PBEsol predicts that the (110) facet of monoclinic rubidium thallium sulfide RbTlS (No. 12) (slab thickness = 4.2 Å) has a surface energy per unit area of 0.18 J/m². HSE06 gives the (010) facet of monoclinic AtCaHO (No. 12) (slab thickness = 10.4 Å) a surface energy per unit area of 0.27 J/m². WC gives the (11-20) facet of trigonal Pt4Cu3Al3 intermetallic (No. 156) (slab thickness = 4.2 Å) (remark: doubtful: it includes the strain energy of another functional's geometry) a surface energy per unit area of 1.68 J/m². r²SCAN predicts that the (010) facet of alpha-HfSb2 (slab thickness = 3.7 Å) has a surface energy per unit area of 0.79 J/m².